DFT results

Crystal  Space group  Method  Theoretical largest spacing between adjacent energy levels near the Fermi level [eV]  Theoretical HOMO-LUMO gap [eV]
Ba4Ti3O10  Fmm2  PBEsol  2.183  2.183
AgRb2Br3  #62  RS-DDH  5.486  5.486